Calculated properties

CaCu5-type SrCu5 | r2SCAN | reflectivity at 450 nm: 55 % | reflectivity at 550 nm: 61 % | reflectivity at 633 nm: 63 % | reflectivity at 650 nm: 67 %
La6Ge2Te3S (No. 12) | r²SCAN+rVV10 | reflectivity at 450 nm: 30 % | reflectivity at 550 nm: 29 % | reflectivity at 633 nm: 28 % | reflectivity at 650 nm: 29 %
V2RhPd2 (No. 139) | r2SCAN | reflectivity at 450 nm: 63 % | reflectivity at 550 nm: 63 % | reflectivity at 633 nm: 65 % | reflectivity at 650 nm: 66 %
BaSrAg5Al5 (No. 38) | r2SCAN | reflectivity at 450 nm: 58 % | reflectivity at 550 nm: 59 % | reflectivity at 633 nm: 58 % | reflectivity at 650 nm: 58 %